Simulation summary

| Formula | Space group | Case | Theory | Result | lab value |
|---|---|---|---|---|---|
| Ti3VC2Ga2 | P3m1 | - | MACE-MPA-0 (machine-learned potential) | formation energy -0.73 eV per atom | - |
| Li2SrCaBi2 | P-3m1 | - | PBEsol | G_Hill 27.64 GPa; E_VRH 65.13 GPa; C11 78.52 GPa; C12 14.41 GPa; C13 17.91 GPa | - |
| CrV2W | P4mm, no. 99 | - | PBEsol | density of states within about 0.4 eV of the Fermi energy 0.924 states/eV per atom; ω_max(Γ) of the simulation cell 332.6 cm^-1 | - |
| RbFeSe2 | C2/c | - | r²SCAN+rVV10 | largest atomic spin magnetic moment 3.485 μB | ordered moment 2.66 μB (for Fe, moment perpendicular to chain) |
| CrHf5 | Cmmm, no. 65 | - | AM05 | density of states within about 0.2 eV of the Fermi energy 1.212 states/eV per atom | - |
| SnZnAg2S2Se2 | Fmm2, no. 42 | - | r²SCAN | formation energy -0.45 eV per atom | - |
| Ir2CaGe2 | I4/mmm, no. 139 | - | HSE06 | calculated bandgap energy 0.00 eV | - |
| PbZn4S2Se3 | R3m | - | PBEsol | formation energy -0.60 eV per atom | - |
| AlGa4In2P7 | Imm2, no. 44 | uniaxially strained by -1% along [100] | r²SCAN | longest center-to-vertex distance in the Ga coordination polyhedron 2.384 Å; average lateral strain 0.235 % | - |
| Al4GaInP2As4 | Cm, no. 8 | biaxial ε∥ = +2%, (100) plane | PBEsol | strain-induced change in total energy 8.698 meV atom⁻¹; half-trace of the in-plane stress tensor (compression negative) 2.980 GPa | - |
| AlNiZnHf | P6_3mc, no. 186 | - | r²SCAN+SOC | mean atomic volume 15.1 Å³ per atom | - |
| W2InCsO8 | P-3m1, no. 164 | under biaxial strain of -3% in the (10-10) plane, other dimensions fixed | PBEsol | calculated bandgap energy 4.63 eV | - |
| Ti2Mg2SrO7 | Imm2, no. 44 | under 8 GPa | GW (G0W0@PBE) | calculated bandgap energy 3.93 eV | - |
| Pd4HfLu3 | Cm, no. 8 | - | r²SCAN | density of states within about 0.4 eV of the Fermi energy 0.543 states/eV per atom; mixing energy relative to LuPd and HfPd in the Cmcm structure 12.05 meV atom⁻¹ | - |
| Pb2SrTe3 | P-3m1, no. 164 | - | LDA | harmonic mean of the directional hole effective masses 0.255 mₑ | - |
| SnIn | P4/mmm, no. 123 | - | r²SCAN | density of states within about 0.2 eV of the Fermi energy 0.485 states/eV per atom; mean Fermi speed 11.94 10⁵ m/s | - |